Calculated properties

crystal & space group & system & experiment & method & remark & result \\
\hline
NaFeGa4O8 & Pm, no. 6 & - & - & r²SCAN+U & - & atomic volume 10.7 Å^3/atom \\
Cu2AtI & I-42d, no. 122 & - & - & derived from VASP (r²SCAN) and from the RPA on formation and cohesion (on r²SCAN's orbitals) & - & shift in formation energy E_f on going from DFT to RPA -0.14 eV atom⁻¹ \\
NbNiSi & Cmcm, no. 63 & - & - & r2SCAN meta-GGA & - & atomic volume 13.0 Å^3/atom \\
NaIn4Ru3O14 & C2, no. 5 & - & - & r2SCAN meta-GGA & - & incompressibility 148 GPa \\
NbWCo & Imma, no. 74 & - & - & r2SCAN meta-GGA & - & volumetric mass density 12.25 g/cc; decomposition energy (negative if stable) 144 meV atom⁻¹; E_coh per atom 6.32 eV atom⁻¹; Fermi-level density of states 0.89 per eV per atom \\
BeB2O4 & Pna2_1, no. 33 & - & - & r2SCAN meta-GGA & - & atomic volume 7.0 Å^3/atom \\
ZnTaN2 & Cmcm, no. 63 & - & - & r2SCAN meta-GGA & - & volumetric mass density 8.88 g/cc; decomposition energy (negative if stable) 89 meV atom⁻¹; E_coh per atom 5.56 eV atom⁻¹; Fermi-level density of states 0.15 per eV per atom \\
Zr7N8 & Cmcm & (001) surface & - & r2SCAN meta-GGA & - & E_vac − E_F 3.63 eV \\
Au2ScRuO6 & Pmma, no. 51 & - & - & r2SCAN meta-GGA & the magnetic order is undecided & net magnetic moment μ 0.10 μ_B/atom \\
AgHgCl4 & P21/c & - & - & r²SCAN+rVV10 & - & computed E_g 0.37 eV \\
Sr3Ca3Ti2Ge4O18 & P1, no. 1 & (001) surface plane & - & r2SCAN meta-GGA & - & γ_surf 1.22 J/m² \\
Y2Zr4O11 & Cm, no. 8 & - & Zr0.8Y0.4O2.2 (alloy, cubic, Fm-3m): density = 5.75 g/cm³ (single crystal, 298 K) & r2SCAN meta-GGA & - & volumetric mass density 5.75 g/cc; decomposition energy (negative if stable) -9 meV atom⁻¹; E_coh per atom 7.47 eV atom⁻¹ \\
Cr2NiIn & P2_1/m, no. 11 & - & - & r2SCAN meta-GGA & - & maximum local magnetic moment 2.72 Bohr magnetons; μ_0M 0.00 T; spin polarization ratio at the Fermi energy (absolute value) 0.00 % \\
Be2PN3 & Cmc21 & - & - & derived from our DFT code (r²SCAN) and from AFQMC on cohesion (with the RPA's size correction) & - & AFQMC cohesive energy density 0.687 eV/Å³ \\
KMnMoO4F & C2/c, no. 15 & - & - & HSE06 hybrid DFT & - & average altermagnetic spin splitting (HSE06) 0.074 eV \\
CaLaCuMnO6 & Pc, no. 7 & - & - & r²SCAN+rVV10 & - & maximum local magnetic moment 2.43 Bohr magnetons; μ_0M 0.00 T; energy advantage of parallel spin alignment over the best alternative arrangement -26 meV per magnetic atom \\
TiGa2Sn2 & Pmmn, no. 59 & - & - & r2SCAN meta-GGA & - & volumetric mass density 6.65 g/cc; decomposition energy (negative if stable) 78 meV atom⁻¹; E_coh per atom 3.59 eV atom⁻¹; Fermi-level density of states 0.35 per eV per atom \\
SrCrTiO6 & P-1, no. 2 & - & - & r2SCAN meta-GGA & - & atomic volume 13.0 Å^3/atom \\
orthorhombic BaCeO3 & Pnma, no. 62 & (101) surface plane & - & r2SCAN meta-GGA & - & γ_surf 0.83 J/m² \\
Ti4Cu8In3Al & Pm-3m, no. 221 & - & - & r2SCAN meta-GGA & - & maximum local magnetic moment 0.67 Bohr magnetons; μ_0M 0.00 T; spin polarization ratio at the Fermi energy (absolute value) 0.00 %; energy advantage of parallel spin alignment over the best alternative arrangement -6.4 meV per magnetic atom \\
MnFe3O2(PO4)2 & P-1, no. 2 & - & - & r²SCAN+U & - & net magnetic moment μ 0.00 μ_B/atom \\
Bi2CoO5 & P1, no. 1 & - & - & r²SCAN+U+rVV10 & - & volumetric mass density 8.92 g/cc; decomposition energy (negative if stable) 21 meV atom⁻¹ \\
MnCo2As & P4/nmm, no. 129 & - & - & r2SCAN meta-GGA & - & shear modulus μ 54 GPa; modulus of elasticity 139 GPa \\
B6S & Pbcm, no. 57 & - & - & diffusion Monte Carlo on cohesion (with LDA's fixed nodes, against r²SCAN+rVV10) & - & cohesive energy correction ΔE_coh from diffusion quantum Monte Carlo -0.26 eV atom⁻¹ \\